First-principles data

Compound & Symmetry & System & Functional & Remark & Result \\
\hline
Se$_3$Zr & Cmcm & positive charge carriers (holes) & r2SCAN + spin-orbit coupling & The undoped crystal's own electrons and holes change the coefficient by 10 μV/K or more up to 10¹⁹ per cm³ at 600 K and up to 10²⁰ at 900 K, and the second set's often at heavier doping and lower temperature too. Those values, of which some even have their sign reversed, hang on the gap, and on giving electrons and holes the same relaxation time. r2SCAN usually makes a gap too narrow. HSE06 gives these bands a gap of 0.91 eV & highest power factor over relaxation time (300 K) 8.6 ×10¹⁰ W/(m K² s); highest power factor over relaxation time (600 K) 20 ×10¹⁰ W/(m K² s); highest power factor over relaxation time (900 K) 34 ×10¹⁰ W/(m K² s) \\
FLa$_3$N$_4$Si & Pnma & conduction-band electrons & HSE06 + spin-orbit coupling & - & Seebeck coefficient at 900 K (doping 1e+18 per cm³) -661 μV/K; Seebeck coefficient at 900 K (doping 1e+19 per cm³) -463 μV/K; Seebeck coefficient at 900 K (doping 1e+20 per cm³) -269 μV/K; Seebeck coefficient at 900 K (doping 1e+21 per cm³) -100 μV/K \\
CrO$_5$TiY & Pbam & - & r2SCAN+U & - & rms displacement at 298 K (Y, a) 0.071 Å; rms displacement at 298 K (Y, b) 0.061 Å; rms displacement at 298 K (Y, c) 0.066 Å; rms displacement at 298 K (Cr, a) 0.062 Å; rms displacement at 298 K (Cr, b) 0.055 Å; rms displacement at 298 K (Cr, c) 0.054 Å \\
Ba$_2$MgMoO$_6$ & Fm-3m & T = 600 K & DFT (r2SCAN) & - & frequency below which heat is carried in 100 nm grains (50%) 82 cm-1; frequency below which heat is carried in 100 nm grains (90%) 321 cm-1 \\
D022 NbPd3 & I4/mmm & - & DFT (r2SCAN) & - & percent change of axes for 1 percent of volume (a) 0.34; percent change of axes for 1 percent of volume (c) 0.33 \\
GaSnF4 & C2/m & - & DFT (r2SCAN) & has imaginary modes & most imaginary phonon frequency -40 cm-1; highest phonon frequency 585 cm-1; highest longitudinal phonon frequency at gamma 585 cm-1 \\
HgBeS2 & I-42d & holes & r2SCAN + spin-orbit coupling & - & highest power factor over relaxation time (300 K) 16 ×10¹⁰ W/(m K² s); highest power factor over relaxation time (600 K) 43 ×10¹⁰ W/(m K² s); highest power factor over relaxation time (900 K) 60 ×10¹⁰ W/(m K² s) \\
RhRu$_5$Y$_6$ & Cmmm & Y 3d level, reference: yttrium, in space group 194 & DFT (r2SCAN) & - & binding energy from the Fermi level 154.77 eV; binding energy shift -1.03 eV; initial state part of the shift -1.54 eV; screening part of the shift 0.51 eV \\
CdO & P3m1 & conduction-band electrons & HSE06 + spin-orbit coupling & - & Seebeck coefficient at 900 K (doping 1e+18 per cm³) -410 μV/K; Seebeck coefficient at 900 K (doping 1e+19 per cm³) -223 μV/K; Seebeck coefficient at 900 K (doping 1e+20 per cm³) -78 μV/K \\
BaCaZnBi2 & Cmc21 & at 300 K & r2SCAN+rVV10 & - & frequency below which heat is carried (50%) 34 cm-1; frequency below which heat is carried (90%) 88 cm-1 \\
CuCrF6 & R-3 & - & r2SCAN+U & - & formation energy -2.38 eV per atom \\
Ca$_2$CoF$_6$ & P2$_1$/c & - & r2SCAN+U & - & vibrational free energy (50 K) 47 meV/atom; vibrational free energy (100 K) 45 meV/atom; vibrational free energy (200 K) 34 meV/atom; vibrational free energy (298 K) 13 meV/atom; vibrational free energy (600 K) -91 meV/atom; vibrational free energy (1000 K) -288 meV/atom \\
Al$_4$BaO$_8$Sr & Imm2 & - & DFT (r2SCAN) & signs depend on the cell's orientation & Pockels coefficient (r42) -0.75 pm/V; Pockels coefficient (r51) -0.72 pm/V; Pockels coefficient (r13) -0.64 pm/V; Pockels coefficient (r23) -0.24 pm/V; Pockels coefficient (r33) -0.15 pm/V \\
Cu$_2$Se$_4$SnZn & I-42m & - & r2SCAN + spin-orbit coupling & The undoped crystal's own electrons and holes change the coefficient by 10 μV/K or more up to 10¹⁹ per cm³ at 300 K, up to 10²⁰ at 600 K and up to 10²⁰ at 900 K, and the second set's often at heavier doping and lower temperature too. Those values, of which some even have their sign reversed, hang on the gap, and on giving electrons and holes the same relaxation time. r2SCAN usually makes a gap too narrow. HSE06 gives these bands a gap of 0.57 eV & undoped Seebeck coefficient (300 K) -63 μV/K; undoped Seebeck coefficient (600 K) -68 μV/K; undoped Seebeck coefficient (900 K) -58 μV/K \\
FHfN & P2$_1$/c & T = 600 K & DFT (r2SCAN) & - & median speed (heat carriers along the worst direction) 2.5 km/s; median lifetime (heat carriers along the worst direction) 3.0 ps \\
F$_6$KNaTh & P-3 & conduction-band electrons & r2SCAN + spin-orbit coupling & The electrons are so heavy that they may hop rather than move in bands, which the calculation assumes & highest power factor over relaxation time (300 K) 1.9 ×10¹⁰ W/(m K² s); highest power factor over relaxation time (600 K) 1.8 ×10¹⁰ W/(m K² s); highest power factor over relaxation time (900 K) 1.6 ×10¹⁰ W/(m K² s) \\
B$_4$NiY & I4/mmm & - & DFT (r2SCAN) & - & plasma energy 2.8 eV; root mean square Fermi speed 0.33 ×10⁶ m/s; coupling weighted logarithmic mean phonon energy 41 meV; coupling weighted root mean square phonon energy 58 meV; lambda times mean square phonon energy 900 meV²; phonon energy below which half of lambda lies 46 meV \\
DyNiSb & F-43m & - & DFT (r2SCAN) & - & elastic constant (C11) 211 GPa; elastic constant (C12) 45.9 GPa; elastic constant (C44) 53.1 GPa \\
Na$_2$O$_6$SnTe & P2$_1$/c & - & DFT (r2SCAN) & - & static dielectric constant 12.1 \\
covellite CuS & P63/mmc & - & DFT (r2SCAN) & has imaginary modes & highest phonon frequency 451 cm-1 \\
K2AgF4 & Cmce & - & DFT (r2SCAN) & has imaginary modes; may be too low, without LO-TO splitting & highest phonon frequency 433 cm-1 \\
Ag$_2$BeSe$_4$Sn & I-4 & - & HSE06 + spin-orbit coupling & - & undoped carriers of each sign (900 K) 6e+15 per cm³ \\
wurtzite BeO & P63mc & holes & PBEsol on HSE06 bands + spin-orbit coupling & Along at least one direction, the mobility isn't converged; The power factor isn't converged with the carriers' mesh of wavevectors & conductivity mass at 300 K (a) 2.7 m_e; conductivity mass at 300 K (c) 1.0 m_e \\
N$_2$NaNb & R-3m & - & r2SCAN + spin-orbit coupling & - & undoped Seebeck coefficient with scattering by density of states (600 K) 445 μV/K; undoped Seebeck coefficient with scattering by density of states (900 K) 198 μV/K \\